1. orthorhombic titanium vanadium boride (TiVB2) (Amm2): r²SCAN ρ 5.14 g/cm^3, formation energy ΔEcp relative to the most competing phases 17 meV atom⁻¹, crystal binding energy relative to isolated atoms 6.33 eV/atom, N(EF) 0.47 per eV per atom
2. orthorhombic Cu8SiS6 (Pmn21): r²SCAN bulk elastic modulus 80 GPa